Crystal  System  Functional  Remark  Result
α-cristobalite SiO2(101) with 4.9 single silanols per nm²  band of the symmetric C-H stretch of CH3 bonded to Al (4 modes per cell) at the reacting site after the step O-SiMe3* + Al2Me6 → O-Al2Me5* + SiMe4 (earlier: SiMe3(NMe2) binds at O-H and loses NMe2 as HNMe2), 1.6 nm² cell  rev-vdW-DF2  not checked against measurements; the product may have lower forms  out-of-plane IR intensity per cell 3.9 km/mol
Si(001)-(2×1) surface terminated with hydrogen except at the reaction site  band of the umbrella of GeH3 bonded to Sn (one mode per cell) at the reacting site after the step Ge2H6(g) → GeH3* + GeH3* (at the two atoms of one dimer (bare Si and bare Sn)), cell area 2.4 nm²  GGA-PBEsol  not checked against measurements; the product may have lower forms; rough, from few k-points  sum of the two in-plane components of the infrared intensity per cell 260 km/mol
β-Si₃N₄(0001) covered with NH₂ (6.0 nm⁻²) and NH (6.0 nm⁻²)  band of the symmetric N-H stretch of weakly hydrogen-bonded NH2 bonded to Si (2 modes per cell) at the reacting site after the step N-H* + HfI4 → N-HfI3* + HI, cell area 1.5 nm²  r2SCAN+rVV10  not checked against measurements; the product may have lower forms  out-of-plane IR intensity per cell 39 km/mol
amorphous InGaZnO₄ surface with 6.9 OH groups per nm²  band of the bend of OH bonded to Ga and In (the 2nd highest in wavenumber of 3 such; one mode per cell) at the reacting site before the step O-H* + AlMe3 → O-AlMe2* + CH4, cell area 1.2 nm²  rev-vdW-DF2  not checked against measurements; one small patch, and a learned potential made the glass  out-of-plane IR intensity per cell 8.4 km/mol